formula & system & method & remark & result \\
\hline
the reaction BH2OC(CH3)(CHC(CH3)(O))* → acac* + BH2* on Ru(0001) & acac: acetylacetonate & RPBE//rev-vdW-DF2 & not checked against measurements & surface reaction energy ΔE, each adsorbate in its own cell 0.40 eV \\
CH$_3$CHCH(ads) → CH$_3$CCH(ads) + H(ads) on Si-terminated CoSi$_2$(111) & - & r2SCAN+rVV10//rev-vdW-DF2 & not checked against measurements & surface reaction energy ΔE, each adsorbate in its own cell -0.18 eV \\
bare W(110) slab & reaction CH3SO3* → CH3* + SO2* + O* at a full inhibitor layer of methanesulfonic acid (bound by MeSO3H → CH3SO3* + ½ H2; 6.1 per nm²), 1.48 nm² cell & rev-vdW-DF2//r2SCAN+rVV10 & r2SCAN+rVV10 missed its lab check on layers' densities and losses; other bonds change too; the products may lie far above their lowest places & reaction energy excluding product desorption 0.90 eV \\
HCHO* → CH$_2$* + O* on Al/Co-terminated CoAl(110) & - & rev-vdW-DF2 & not checked against measurements & surface reaction energy ΔE, each adsorbate in its own cell -0.58 eV \\
amorphous SiO$_2$ with 4.1 OH/nm² & reaction O-H* + Mo(PhEt)2 → O-Mo(PhEt)(PhEt·H)* (Mo(PhEt)2 = bis(ethylbenzene)molybdenum) at a full inhibitor layer of (dimethylamino)trimethylsilane (bound by SiMe3(NMe2) + H* → SiC3H9* + C2H7N; 2.8 per nm²), less one molecule per cell,, 1.45 nm² cell & r2SCAN+rVV10 & not checked against measurements; one patch of a glass that a learned potential made; the slab has a lower form & reaction energy to the adsorbed products, relative to the separated reactants -0.07 eV \\
non-crystalline RuO$_2$ skin on Ru(0001) carrying 3.8 OH groups per nm² (native oxide of ruthenium, modelled) & reaction pyridine → C5H5N* (in which its C bonds to the surface's O), 1.57 nm² cell & rev-vdW-DF2//r2SCAN+rVV10 & not checked against measurements; its electronic state is in doubt; one patch of a glass that a learned potential made & reaction energy to the adsorbed products, relative to the separated reactants -0.14 eV \\
AlF$_2$I* → AlFI* + F* on Al/Ir-terminated IrAl(110) & - & rev-vdW-DF2 & this method puts whole depositions too far uphill; a pose with a barely broken bond is lower & surface reaction energy ΔE, each adsorbate in its own cell 0.95 eV \\
reaction Ru(Me-amd)* + H* → Ru* + HMe-amd* on Al-terminated RuAl(100) & HMe-amd: N,N'-dimethylacetamidine, Me-amd: N,N'-dimethylacetamidinate & RPBE//rev-vdW-DF2 & this method puts whole depositions too far uphill & surface reaction energy ΔE, each adsorbate in its own cell -0.18 eV \\
bare silicon (001) wafer surface, 2×1 reconstructed & reaction AsH3(g) → AsH2* + H* (dissociative adsorption) at facing atoms of two dimer rows (bare Si and bare Si), 2.36 nm² cell & r2SCAN+rVV10 & not checked against measurements; a state with two lone dangling bonds may have a lower, spin-polarized form & reaction energy with the separated reactants as the zero of energy, to the product -2.32 eV \\
the reaction CH2CCHCC* → CHCCHCC* + H* on Sc/Si-terminated ScSi(010) (axes c < a < b) & - & RPBE//rev-vdW-DF2 & not checked against measurements & surface reaction energy ΔE, each adsorbate in its own cell 0.18 eV \\
otherwise uncovered (10-10) surface of GaN & reaction SiH3* + H* → SiH2* + H2(g) (elimination from an adsorbed fragment; the group's H leaves with the other site's H) at two bonded surface atoms (Ga-H and N-SiH3), 1.32 nm² cell & ωB97M-V//r2SCAN+rVV10 & not checked against measurements & reaction energy with products at infinite separation 2.38 eV; reaction energy ΔE before by-product desorption, products adsorbed 2.11 eV; desorption energy of the gas-phase product 0.26 eV \\
the reaction SiF3I* → SiF2I* + F* on Si-terminated PtSi(011) (axes b < a < c) & - & rev-vdW-DF2 & not checked against measurements & surface reaction energy ΔE, each adsorbate in its own cell -1.20 eV \\
the reaction Rh(cod)(Cp)* → Rh(cyclo[CCHCHCHCH])(cod)* + H* on Rh(111) & cod: 1,5-cyclooctadiene & optB88-vdW//rev-vdW-DF2 & this method puts whole depositions too far uphill & surface reaction energy ΔE, each adsorbate in its own cell -1.91 eV \\
dissociation step CHOH(a) → CH(a) + OH(a) on the Si-terminated (10-11) slab of hexagonal MoSi$_2$ & - & optB88-vdW//rev-vdW-DF2 & not checked against measurements & surface reaction energy ΔE, each adsorbate in its own cell -1.54 eV \\
reaction Si2* → 2 Si* on Si-terminated tetragonal WSi2(112) & - & r2SCAN+rVV10//rev-vdW-DF2 & not checked against measurements; the surface itself rearranges & surface reaction energy ΔE, each adsorbate in its own cell 0.25 eV \\
bare Cu(110) slab & reaction Hf(NMe2)4 → C8H23HfN4* + H* (by C-H scission; Hf(NMe2)4 = tetrakis(dimethylamido)hafnium) at a full inhibitor layer of butanethiol (bound by BuSH → C4H9S* + ½ H2; 5.6 per nm²), less one molecule per cell,, 1.08 nm² cell & optB88-vdW//r2SCAN+rVV10 & not checked against measurements; a product has no bond to the surface, and might desorb; the inhibitors move aside, over an unknown barrier & reaction energy to the adsorbed products, relative to the separated reactants 0.71 eV \\
the reaction SiBrI3* → SiBrI2* + I* on Si-terminated C54-TiSi2(111) & - & r2SCAN+rVV10//rev-vdW-DF2 & not checked against measurements & surface reaction energy ΔE, each adsorbate in its own cell -1.20 eV \\
reaction Mo(N(CH3)2)3(NH2)* → Mo(HN(CH3)2)(N(CH3)2)2(NH)* on Mo/N-terminated β-Mo2N(001) & - & r2SCAN+rVV10//rev-vdW-DF2 & this method puts whole depositions too far uphill & surface reaction energy ΔE, each adsorbate in its own cell -0.08 eV \\
Re(0001) with a terrace F coverage of 8.6 nm⁻² & etch step *ReF3 + *F → ReF4(g) (the Re is an adatom, and takes F from the terrace), 1.05 nm² cell & rev-vdW-DF2//r2SCAN+rVV10 & not checked against measurements; the open-shell product is less sure & ΔE$_{rxn}$ (to separated products) 3.56 eV; desorption energy of the volatile product 3.68 eV \\
amorphous Si$_{40}$O$_{70}$ cell representing SiOₓ at x = 1.75 & reaction Si-O + HF → Si-F + H-O of one molecule with one Si-O bond, lowest found in a search over such bonds & PBE0-D3(BJ) on r2SCAN+rVV10 geometries & the same calculation in r2SCAN+rVV10 missed its lab check on reaction energies; the glass is a bond-switching model & energy of the product minus that of the free molecule plus the empty glass -0.88 eV \\
amorphous HfO$_2$ with 6.7 OH/nm² & reaction HfCl4 → HfCl3* + Cl* at a full inhibitor layer of ethanol (bound by EtOH + OH* → C2H5O* + H2O; 5.9 per nm²), less one molecule per cell,, 1.19 nm² cell & HSE06-D3(BJ)//r2SCAN+rVV10 & not checked against measurements; one patch of a glass that a learned potential made & reaction energy to the adsorbed products, relative to the separated reactants -1.21 eV \\
otherwise clean Si(001)-2×1, with one P atom just under the site & reaction H* + H* → H2(g) (recombinative desorption) at the two atoms of one dimer (Si-H and Si-H), 2.36 nm² cell & RPBE//r2SCAN+rVV10 & not checked against measurements & reaction energy with products at infinite separation 1.69 eV; reaction energy ΔE before by-product desorption, products adsorbed 1.73 eV; desorption energy of the gas-phase product -0.04 eV \\
TiN(100) (clean surface) & reaction MoOCl4 → MoOCl3* + Cl* at a full inhibitor layer of acetylacetone (enol) (bound by Hacac → C5H7O2* + ½ H2; 3.4 per nm²), 1.78 nm² cell & rev-vdW-DF2//r2SCAN+rVV10 & not checked against measurements; a product has no bond to the surface, and might desorb; its electronic state is in doubt & reaction energy to the adsorbed products, relative to the separated reactants -1.68 eV \\
the reaction Ni(CH3NC(CH2)NCH3)* → Ni* + CH3NC(CH2)NCH3* on Si-terminated NiSi2(111) & - & RPBE//rev-vdW-DF2 & this method puts whole depositions too far uphill & surface reaction energy ΔE, each adsorbate in its own cell -0.33 eV \\